First-principles data

r2SCAN meta-GGA predicts that BiGaAsO6 [P-31c] has a N_6s(EF) of Bi in states/(eV·Bi atom) of 0.43, a N_6p(EF) of Bi in states/(eV·Bi atom) of 0.017, a N_4s(EF) of Ga in states/(eV·Ga atom) of 0.004, a N_4p(EF) of Ga in states/(eV·Ga atom) of 0.015, a N_4s(EF) of As in states/(eV·As atom) of 0.007 and a N_4p(EF) of As in states/(eV·As atom) of 0.019.
r2SCAN meta-GGA gives cubic AlZnIrCo [F-43m] a N_3d(EF) of Co in states/(eV·Co atom) of 0.34, a N_5d(EF) of Ir in states/(eV·Ir atom) of 0.21, a N_3d(EF) of Zn in states/(eV·Zn atom) of 0.016 and a N_3p(EF) of Al in states/(eV·Al atom) of 0.17.
r2SCAN meta-GGA gives hexagonal AlYSi [P-6m2] a N_4d(EF) of Y in states/(eV·Y atom) of 0.20, a N_3p(EF) of Al in states/(eV·Al atom) of 0.086 and a N_3p(EF) of Si in states/(eV·Si atom) of 0.041.
r2SCAN meta-GGA predicts that SrBi2ScO6 [R3] has a N_4d(EF) of Sr in states/(eV·Sr atom) of 0.006, a N_6s(EF) of Bi in states/(eV·Bi atom) of 0.069, a N_6p(EF) of Bi in states/(eV·Bi atom) of 0.012, a N_3d(EF) of Sc in states/(eV·Sc atom) of 0.022 and a N_2p(EF) of O in states/(eV·O atom) of 0.063.